Q: What does DFT-r2SCAN give for Cd substituting for Zn in Hg4ZnSe5 in I-4m2 (1 in 5)?
A: The unit-cell parameter a is 4.293 Å, the lattice constant c is 30.73 Å, the doped-site bond distance d_avg, averaged over the 4 nearest neighbours is 2.672 Å and the change in average atomic volume is 0.912 %.

Q: What does DFT-r2SCAN give for Sr2Zn3Al4Si in P-4m2, No. 115?
A: The unit-cell parameter a is 4.308 Å and the lattice constant c is 11.01 Å.

Q: What does DFT-r2SCAN give for arsenic incorporated on the silicon sublattice (AsSi) (site 2 of 5) in ordered Ge0.125Si0.875 in Pmm2, No. 25 (1 in 28)?
A: The unit-cell parameter a is 6.361 Å, the cell parameter along the b axis is 7.704 Å, the lattice constant c is 6.697 Å, the doped-site bond distance d_avg, averaged over the 4 nearest neighbours is 2.432 Å and the change in average atomic volume is 0.345 %.

Q: What does DFT-r2SCAN give for Ta2W3C5 in Amm2, No. 38?
A: The unit-cell parameter a is 2.847 Å, the cell parameter along the b axis is 14.81 Å and the lattice constant c is 5.131 Å.

Q: What does DFT-PBEsol give for Fe6Co2PtNi in P4mm?
A: The unit-cell parameter a is 2.740 Å and the lattice constant c is 15.36 Å.

Q: What does DFT-r2SCAN give for zinc incorporated on the aluminum sublattice (ZnAl) (site 2 of 4) in Al7P2As5 in I-4m2, No. 119 (1 in 14)?
A: The unit-cell parameter a is 3.964 Å, the lattice constant c is 39.49 Å, the doped-site bond distance d_avg, averaged over the 4 nearest neighbours is 2.431 Å and the change in average atomic volume is -0.097 %.

Task: estimate the DFT-r2SCAN result for phosphorus incorporated on the silicon sublattice (PSi) (site 4 of 5) in ordered Sn0.125Ge0.25Si0.625 in P1, No. 1 (1 in 30).
Answer: unit-cell parameter a 3.971 Å, cell parameter along the b axis 6.902 Å, lattice constant c 6.909 Å, doped-site bond distance d_avg, averaged over the 4 nearest neighbours 2.429 Å and change in average atomic volume -0.441 %

Task: estimate the DFT-r2SCAN result for indium incorporated on the niobium sublattice (InNb) in NbAs in I41md, No. 109 (1 in 18).
Answer: unit-cell parameter a 3.474 Å, lattice constant c 11.82 Å, doped-site bond distance d_avg, averaged over the 6 nearest neighbours 2.748 Å and change in average atomic volume 1.377 %

Q: What does DFT-r2SCAN give for Mg3Y3Ir2Al in P31m, No. 157?
A: The unit-cell parameter a is 7.293 Å and the lattice constant c is 4.180 Å.

Task: estimate the DFT-PBEsol result for platinum incorporated on the rhodium sublattice (PtRh) (site 2 of 3) in Mg4FeRh5 in P4/mmm, No. 123 (20% Pt).
Answer: unit-cell parameter a 3.069 Å, lattice constant c 15.32 Å, doped-site bond distance d_avg, averaged over the 14 nearest neighbours 2.837 Å and change in average atomic volume 1.036 %

Task: estimate the DFT-r2SCAN result for SrBi2ZrO6 in R3, No. 146.
Answer: unit-cell parameter a 6.029 Å, lattice constant c 15.09 Å, calculated density 7.266 g/cm³, mean nearest-neighbour distance 2.190 Å and mean interatomic distance between bismuth and its 6 nearest neighbouring atoms 2.405 Å

Task: estimate the DFT-r2SCAN result for mercury incorporated on the zinc sublattice (HgZn) (site 2 of 2) in ordered Cd0.4Zn0.6S in C2, No. 5 (1 in 9).
Answer: unit-cell parameter a 12.53 Å, cell parameter along the b axis 5.622 Å, lattice constant c 8.861 Å, doped-site bond distance d_avg, averaged over the 4 nearest neighbours 2.546 Å and change in average atomic volume 1.921 %

Task: estimate the DFT-r2SCAN result for aluminum incorporated on the arsenic sublattice (AlAs) (3-fold site) in Cd2GeAs4 in Pnma, No. 62 (1 in 16).
Answer: unit-cell parameter a 7.240 Å, cell parameter along the b axis 7.565 Å, lattice constant c 12.86 Å, doped-site bond distance d_avg, averaged over the 3 nearest neighbours 2.378 Å and change in average atomic volume 1.419 %

Task: estimate the DFT-r2SCAN result for sulfur incorporated on the phosphorus sublattice (SP) (next to 2 Ga and 2 In) in ordered In0.375Ga0.625P0.25Sb0.75 in Pmm2, No. 25 (1 in 4).
Answer: unit-cell parameter a 4.378 Å, cell parameter along the b axis 4.341 Å, lattice constant c 24.38 Å, doped-site bond distance d_avg, averaged over the 4 nearest neighbours 2.608 Å and change in average atomic volume 0.742 %

Q: What does DFT-r2SCAN give for Sb substituting for Mo (site 2 of 2) in β-MgMoO4 in C2/m (1 in 4)?
A: The unit-cell parameter a is 10.20 Å, the cell parameter along the b axis is 9.344 Å, the lattice constant c is 7.094 Å, the doped-site bond distance d_avg, averaged over the 4 nearest neighbours is 1.872 Å and the change in average atomic volume is 0.471 %.

Q: What does DFT-r2SCAN give for P substituting for Si (next to 2 Ge and 2 Si) in GeSi2 in P2/m (1 in 16)?
A: The unit-cell parameter a is 6.755 Å, the cell parameter along the b axis is 3.895 Å, the lattice constant c is 9.483 Å, the doped-site bond distance d_avg, averaged over the 4 nearest neighbours is 2.375 Å and the change in average atomic volume is -0.662 %.